HSE06 hybrid DFT run on PdNbSi (Pnma, orthorhombic), biaxially strained by -1.2% in the (010) plane finished: volume = 14.8 Å³/atom
HSE06 hybrid DFT run on NiBa4 (Pm-3m, cubic) finished: lowest optical phonon at the zone centre (negative if imaginary) = 49.32 cm⁻¹
PET-OMat-S (machine-learned potential) run on Cu5Rh3 (I-4m2, tetragonal) finished: volume = 12.8 Å³/atom
HSE06 hybrid DFT run on Ni2PtPdHf4Si4 (Pm, monoclinic) finished: lattice constant a = 7.237 Å, lattice constant b = 4.179 Å, lattice constant c = 7.240 Å, density = 10.02 g/cm³, mean distance to the nearest neighbour = 2.514 Å, β of the conventional cell = 109.5 °